Compound & Space group & System & Method & Remark & Result \\
\hline
Ge(111), H-capped at every top Ge atom, with Br in place of 4.8 H per nm² & - & reaction H(surface) + 1/2 Br2(g) → Br(surface) + 1/2 H2(g), 1.25 nm² cell & HSE06//r²SCAN+rVV10 & r2SCAN+rVV10 missed its lab check on metals & mean ΔE$_{rxn}$ from zero up to this coverage -1.16 eV \\
amorphous indium-gallium oxide (1:5 In:Ga) & - & O atom (bonded to 2 In and 1 Ga; to 2 In and 2 Ga without the defect; 2.08 Å from the defect) at interstitial H (charge +1; as a hydroxyl; nearest metals Ga at 2.4 Å, Ga at 2.5 Å, Ga at 2.9 Å, In at 3.0 Å and Ga at 3.1 Å) & LAK on r²SCAN geometries & such values missed their lab check; a learned potential made the glass; includes a lasting rearrangement of the glass & C_Q(¹⁷O) -3.35 MHz \\
Si2N2O & Cmc21 & B on Si's site, net spin 1 μB at charge 0 and 0 μB at charge -1 & HSE06 & - & offset ΔQ of the potential energy curve minima for charge states 0 and -1 1.12 amu^½ Å; largest atom displacement on changing charge state, 0/-1 0.10 Å \\
amorphous In-Ga-Zn oxide (In:Ga:Zn = 1:4:1) & - & O atom (of a hydroxyl; neighbours In at 2.11 Å (which has 5 O), In at 2.17 Å (5 O); H at 0.974 Å; 0.97 Å from the defect) at interstitial H (charge -1; as a hydroxyl; nearest metals Ga at 2.5 Å, In at 2.7 Å, In at 2.8 Å, In at 3.2 Å and Ga at 3.2 Å) & r²SCAN & such values missed their lab check; a learned potential made the glass; metals trap two of the electrons, and in HSE06 such forms are almost never as stable as charge +1; the sign means little, as η is near 1 & C_Q(¹⁷O) 6.65 MHz; EFG tensor asymmetry 0.99 \\
ferroelectric orthorhombic HfO$_2$ & - & $\mathrm{H_{i}}$-$\mathrm{Y_{Hf}}$ pair, in its lowest form at each charge & DD-r²SCAN & not checked against measurements & relaxation volume ΔV$_{rel}$ of the 0 charge state 7.9 Å³; biaxial strain coefficient of the formation energy, (001) plane, tensile strain positive, charge state q = 0 -151 meV/%; ∂E$_{form}$/∂ε for [100] uniaxial loading with free lateral relaxation, tensile strain positive, charge 0 -43 meV/% \\
α-cristobalite SiO$_2$(101) surface with 4.9 single silanol groups per nm² & - & band of the O-H stretch of hydrogen-bonded OH bonded to Si (one mode per cell) at the reacting site before the step O-Hf(OMe)3* + H2S → O-Hf(OMe)2(SH)* + MeOH (earlier: Hf(OMe)4 monomer binds at O-H and loses OMe as MeOH), 1.6 nm² cell & r²SCAN+rVV10 & not checked against measurements & infrared intensity I$_⊥$ (per cell, field perpendicular to the surface plane) 260 km/mol \\
the reaction H2O* → OH* + H* on Ru(10-15) precovered with 2.4 Me-amd per nm² & - & 1.69 nm² cell, Me-amd: N,N'-dimethylacetamidinate & optB88-vdW//rev-vdW-DF2 & the same calculation in rev-vdW-DF2 missed its lab check on clean surfaces' barriers & intrinsic activation energy of the surface step, from the adsorbed reactant 0.69 eV; reverse activation barrier from the separately adsorbed products 1.33 eV \\
amorphous oxide with a metal composition of In:Ga:Zn = 3:2:1 & - & O atom (neighbours Ga at 1.85 Å (which has 4 O), In at 2.19 Å (6 O), In at 2.22 Å (4 O); 3.24 Å from the defect) at an O vacancy (charge 0; the missing O was bonded to 3 In and 1 Zn; nearest metals In at 1.9 Å, Zn at 1.9 Å, In at 2.1 Å, In at 3.2 Å and Zn at 3.5 Å), 1 eV broadening, energy scale calibrated to ZnO's measured peak & r²SCAN with half a core hole & such values missed their lab check; a learned potential made the glass; it may ionize in a larger cell & rising-edge energy at 0.25 Mb in the O K-edge absorption spectrum 531.29 eV; center of gravity of the O K-edge absorption from 528 to 548 eV 538.21 eV; energy position of peak 1 of 3 in the O K-edge X-ray absorption near-edge structure 534.0 eV; O K-edge absorption peak energy (2nd of 3 peaks) 536.3 eV; O K-edge XAS peak energy E$_{peak}$ (3rd of 3) 544.2 eV \\
diamond cubic Si & #227 & $\mathrm{Bi_{Si}}$-$\mathrm{Au_{Si}}$ pair, in its lowest form at each charge & HSE06 & the spin is unsure & relaxation volume for q = +1, E$_F$ at the VBM 18.6 Å³; ΔV$_{rel}$ (q = +1, E$_F$ = E$_C$) 15.7 Å³; min. slope of formation energy vs. (001) biaxial tensile strain across orientational variants of the defect, q = +1, E$_F$ = VBM -195 meV/%; largest (most positive) strain derivative of the formation energy among defect orientations, (001) biaxial tension, charge state +1, Fermi level at the valence band maximum -38 meV/%; dE_f/dε for uniaxial stress ∥ [110] (ε > 0 in tension, q = +1, E$_F$ = E$_{VBM}$, min. over orientations) -103 meV/%; max. dE_f/dε over orientations (uniaxial stress ∥ [110], tensile ε > 0, q = +1, E$_F$ = E$_{VBM}$) 28 meV/% \\
Mo–(CH$_3$)$_3$CN bond scission step Mo((CH$_3$)$_3$CN)2(N(CH$_3$)$_2$)2* → Mo((CH$_3$)$_3$CN)(N(CH$_3$)$_2$)2* + (CH$_3$)$_3$CN* on an Mo(321) surface carrying 5.4 Si atoms nm⁻² & - & 1.67 nm² cell & optB88-vdW//rev-vdW-DF2 & the same calculation in rev-vdW-DF2 missed its lab check on clean surfaces' barriers & intrinsic activation energy of the surface step, from the adsorbed reactant 0.78 eV; apparent activation barrier, referenced to the gas-phase reactant -2.15 eV \\
Si$_{0.5}$Ge$_{0.5}$(100) (2×1) reconstruction with one H on each atom of the dimers & - & etch step H2O2(g) → H2O (near the surface, with no covalent bond to it) + O (on the site's own Ge and its neighbour Si), with the surface's Ge-Si (the named bond) parted (the first reaction of H2O2 near the Ge-Si dimer bond of (*Si)2(*SiH)GeH), near the site: one Si atom starts bonded to H at 1.49, Ge at 2.38, Ge at 2.39, Ge at 2.44 Å, 1.22 nm² cell & transition-state theory on rev-vdW-DF2//r²SCAN+rVV10 & r2SCAN+rVV10 missed its lab check on barriers; another bond may react more easily; one random arrangement of the alloy & log10 of the rate per empty site in s⁻¹ for gas-phase reactant at 1 Torr crossing the barrier at 25 °C -2.6; log10 of the rate per empty site in s⁻¹ for gas-phase reactant at 1 Torr crossing the barrier at 250 °C -0.4; log10 of the rate per empty site in s⁻¹ for gas-phase reactant at 1 Torr crossing the barrier at 600 °C 0.9; log10 of the first-order rate constant in s⁻¹ for reaction of the adsorbed reactant at 25 °C 4.1; log10 of the first-order rate constant in s⁻¹ for reaction of the adsorbed reactant at 250 °C 7.4 \\
Ga$_2$O$_3$ in the amorphous phase & - & O atom (bonded to 3 Ga; 3.02 Å from the defect) at an O vacancy holding one H (charge +1; as H on metal; the missing O was bonded to 3 Ga; nearest metals Ga at 1.9 Å, Ga at 2.0 Å, Ga at 2.4 Å, Ga at 2.8 Å and Ga at 3.6 Å) & r²SCAN & not checked against measurements; a learned potential made the glass; without the cell's charged background, about 0.2 eV higher per unit of positive charge; with the core hole its sign may differ & initial-state chemical shift of the O 1s binding energy from its mean in the defect-free film 0.09 eV; initial-state ΔBE(O 1s) vs. the same atom without the defect 0.18 eV \\
the reaction Cu(hfac)2(g) + 2 Al(CH3)3(g) + 21/2 H2(g) → CuAl(s) + Al(hfac)(CH3)2(g) + CH3CCH(g) + C2H4(g) + 4 CH4(g) + 2 H2O(g) + 6 HF(g) & - & hfac: hexafluoroacetylacetonate & ωB97M(2) with measured sublimation enthalpies and rev-vdW-DF2's formation energy of the solid & the same calculation in ωB97M-V missed its lab check & ΔH$_r$ at 298 K -8.37 eV \\
gaseous AsHF2 & - & name: difluoroarsine & G0W0@ωB97X-D3(BJ)//ωB97X-D3(BJ) & not checked against measurements & ionisation energy of occupied level 8, counted from the highest, degenerate levels grouped 21.6 eV; ionisation energy of occupied level 9, counted from the highest, degenerate levels grouped 36.9 eV \\
Rh in place of one Co atom 0.1 Å below the Co/Si-terminated CoSi(100) surface & - & - & RPBE on rescaled rev-vdW-DF2 geometries & the same calculation in rev-vdW-DF2 missed its lab check on pure metals; the clean slab may be magnetic & Rh-for-Co substitutional energy E$_{subst}$ (reference states: pure solid Rh, pure ferromagnetic solid Co) -0.83 eV \\
CaMgSi$_2$O$_6$ glass & - & one He atom, at one cell's bottleneck, in a ring of 2 Ca, 1 Mg, 1 Si and 4 O atoms, centred 1.98 Å from the nearest atom of the undisturbed glass, closest contact He to Ca 2.15 Å & r²SCAN+rVV10 & a learned potential made the glass & jump distance 5.0 Å; maximum net displacement of a glass atom in the jump over the barrier 0.1 Å; single-jump E$_a$ from the less stable side (coarser settings) 0.54 eV; barrier height of that single hop above the lower of its two minima, at coarser numerical settings 0.57 eV \\